CuZn₇ in R3̄m
functional: PBEsol
volumetric mass density: 7.951 g/cm³
average distance from each atom to its closest neighbor: 2.651 Å
cell parameter a: 5.419 Å
lattice parameter c: 12.84 Å
average distance from the Cu site to its 12 nearest neighbors: 2.680 Å

AuBa₂N in Cmcm
functional: r2SCAN
volumetric mass density: 7.357 g/cm³
average distance from each atom to its closest neighbor: 2.856 Å
cell parameter a: 3.878 Å
unit-cell parameter b: 20.00 Å
lattice parameter c: 5.653 Å
d_min(Au–any atom): 3.300 Å